crystal & space group & case & theory & remark & result \\
\hline
HfSeTe & - & two-dimensional (2D) nanosheet, at the lattice parameters of WSeTe & DFT-LDA & - & mean density of states in a window of roughly ±0.2 eV centred on E$_F$ 0.911 states/eV per atom \\
PtNi5 & P2/m & - & TPSS & - & mean density of states in a window of roughly ±0.2 eV centred on E$_F$ 1.506 states/eV per atom; spin polarisation in the vicinity of the Fermi level -73.50 %; largest atomic spin magnetic moment 0.734 Bohr magnetons \\
W$_3$Ge$_2$Si$_4$ & Fmm2, no. 42 & +1.6% equibiaxial strain in (010), other strain components zero & GGA-PBE & doubtful & mean density of states in a window of roughly ±0.2 eV centred on E$_F$ 0.150 states/eV per atom \\
WSnHfSe$_6$ & P3m1, no. 156 & - & DFT-LDA & - & mean density of states in a window of roughly ±0.2 eV centred on E$_F$ 0.224 states/eV per atom \\
MoTiLi$_{2}$O$_{6}$ & P4/mmm & - & vdW-DF & doubtful & mean density of states in a window of roughly ±0.2 eV centred on E$_F$ 0.085 states/eV per atom \\
LiMg$_2$Pt & Fm-3m, no. 225 & (111) biaxial strain, ε = +2% & DFT-LDA & - & mean density of states in a window of roughly ±0.2 eV centred on E$_F$ 0.357 states/eV per atom; ⟨v$_F$⟩ 8.298 10⁵ m/s; E$_{strain}$ 6.713 meV atom⁻¹; mean biaxial stress (tension positive) 3.500 GPa \\
TaMoIrCo$_5$ & Amm2, no. 38 & (001) biaxial strain, ε = +3% & r²SCAN & doubtful & mean density of states in a window of roughly ±0.2 eV centred on E$_F$ 0.762 states/eV per atom; spin polarisation in the vicinity of the Fermi level -25.33 %; largest atomic spin magnetic moment 1.379 Bohr magnetons \\
Co$_2$Cu$_3$ & R-3m, no. 166 & (0001) biaxial strain, ε = +1.5% & GGA-PBEsol & - & mean density of states in a window of roughly ±0.2 eV centred on E$_F$ 0.920 states/eV per atom; spin polarisation in the vicinity of the Fermi level -62.42 %; largest atomic spin magnetic moment 1.552 Bohr magnetons; E$_{strain}$ 5.779 meV atom⁻¹; mean biaxial stress (tension positive) 5.740 GPa \\